Computed values

With transition-state theory on r²SCAN+rVV10, we obtain for the reaction C4H7O2* + H* → nPrCOOH at a full inhibitor layer of butanoic acid (bound by nPrCOOH + OH* → C4H7O2* + H2O; 4.5 per nm²) on amorphous Al₂O₃ with 7.2×10¹⁴ OH/cm² (lateral cell area: 1.11 nm²) (remark: this method missed its lab check on layers' densities and losses; one patch of a glass that a learned potential made; the slab has a lower form) a Arrhenius activation energy of the forward reaction (250 °C) of 1.22 eV, a log10 of the prefactor of the forward reaction in s⁻¹ (250 °C) of 13.2, a log10 of the rate constant of the forward reaction in s⁻¹ (250 °C) of 1.5 and a log10 of the reverse rate constant in s⁻¹ (250 °C) of 10.5.